Calculated properties

VHfO₄ (space group P2₁/c) was studied in GGA-PBE, where its spin polarisation near the Fermi level equals 97.76 % and its largest spin moment on one atom equals 0.981 μB.

Bi₄Fe₂CaSr (space group P4mm) was studied in rSCAN (remark: not the ground state), where its spin polarisation near the Fermi level equals -42.45 % and its largest spin moment on one atom equals 3.154 μB.

SnGa₂MnO₆ (space group P-6m2) was studied in GGA-PBEsol (remark: doubtful), where its spin polarisation near the Fermi level equals -6.91 %.

Within GGA-PBEsol, CoRu₅ (space group P-6m2) is found to have a spin polarisation near the Fermi level of -2.20 %.

Within GGA-PBE, MnZn (space group Pm-3m) (remark: not the ground state; doubtful) is found to have a spin polarisation near the Fermi level of -32.82 %.

CoAl (cobalt aluminide) (space group Pm-3m) (at the lattice parameters of IrAl) was studied in r²SCAN (remark: doubtful), where its spin polarisation near the Fermi level equals 21.21 %.

FeRuBi₂O₆ (space group R3) (-1.2% (0001) biaxial strain) was studied in GGA-PBE (remark: not the ground state; doubtful), where its spin polarisation near the Fermi level equals 38.56 % and its energy relative to the unstrained cell equals 2.499 meV/atom.

CeAuSn (space group P63mc) (-1% uniaxial strain along [0001]) was studied in GGA-PBEsol, where its spin polarisation near the Fermi level equals 92.28 %, its largest spin moment on one atom equals 0.854 μB, its energy relative to the unstrained cell equals 0.395 meV/atom and its uniaxial stress, positive in tension equals -0.599 GPa.

Ni₂PdPt₃Fe₂ (space group Pmm2) (at the lattice parameters of Fe₂Co₃PdNi₂) was studied in GGA-PBE, where its spin polarisation near the Fermi level equals -49.98 % and its largest spin moment on one atom equals 2.916 μB.

RuZrSr₂O₆ (space group P4/mmm) was studied in r2SCAN+rVV10, where its spin polarisation near the Fermi level equals -86.04 %.

Ba₂SiVS₆ (space group P-3m1) was studied in GGA-PBE (remark: doubtful), where its spin polarisation near the Fermi level equals 97.52 % and its largest spin moment on one atom equals 1.070 μB.

Within WC, SmSbTe (space group P4/nmm) (on the lattice of LaSbTe) is found to have a spin polarisation near the Fermi level of 81.00 % and a largest spin moment on one atom of 5.509 μB.